Calculated properties

cadmium zinc oxide CdZnO2 (Pmc21, orthorhombic) by MACE-MPA-0+D3(BJ) (machine-learned potential) -> volume 14 Å³/atom
TaW2ZrS8 (Pmm2) by PBE+D3(BJ) -> calculated band gap 0.0 eV
Cd4ZnS3Se2 (Imm2), (100) surface, 6.2 Å film by PBEsol -> calculated band gap 1.7 eV
vanadium bismuth antimonide V6Bi3Sb (R3m, rhombohedral) by LDA -> volume 18 Å³/atom
Nb-Ti-Al compound NbTiAl10 (P312, trigonal) by PBEsol -> density of states within about 0.4 eV of the Fermi level 0.611 states/eV per atom
L12 Ni3Pt (111) surface (Pm-3m, cubic), 8.3 Å film by PBEsol -> surface energy 2.1 J/m2
silver subfluoride (Ag2F), Ag-site Cd, 1 in 18 by r²SCAN -> density of states within about 0.4 eV of the Fermi level 0.129 states/eV per atom
SnSi2CGe2 (100) surface (Imm2, orthorhombic), 5.4 Å film by optB88-vdW -> density of states within about 0.2 eV of the Fermi level 0.312 states/eV per atom
H3OF (Pnma), sheet, 2 layers by PBEsol+D3(BJ) -> electron affinity 1.9 eV
tin germanide SnGe2 (P-3m1, trigonal), (11-20) surface plane, 6.4 Å film, hydrogen-capped by LDA -> ionization energy 4.5 eV
LaPt2Si2 (I4/mmm), neutral C interstitial, 25-atom cell, from the pure elements by BLYP (remark: doubtful: it includes the strain energy of another functional's geometry) -> formation energy 1.1 eV
lithium bismuth chloride LiBiCl4 (C2/m, monoclinic) by r²SCAN+D3(BJ) (remark: doubtful) -> hole mass (harmonic mean over directions) 1.775 m_e
Pd2GeSi (110) surface (P4/mmm, tetragonal), 8.6 Å film by PBE -> surface energy 0.6 J/m2
rock-salt VC (Fm-3m), (001) surface, 10.3 Å film by PBEsol -> surface energy 1.5 J/m2; vs experiment: VC (Fm-3m): mean surface energy 1.35 J/m²
PtPdSi (I-4m2), (100) surface, 8.0 Å film by PBEsol (remark: doubtful) -> surface energy 1.5 J/m2
WMoSe3Te (P2/m, monoclinic), 2D sheet, 1 layer by PBE+D3(BJ) (remark: doubtful) -> electron affinity 3.4 eV